DFT results

HSEsol gives TiV₂ (space group I4/mmm, #139) a density of states within about 0.2 eV of the Fermi level of 0.995 states/eV per atom and a mean Fermi velocity of 3.676 10⁵ m/s.
WC predicts that the (110) surface of Ta4WMo5 (space group P4/mmm) (9.0 Å film) (remark: doubtful) has a density of states within about 0.2 eV of the Fermi level of 0.727 states/eV per atom.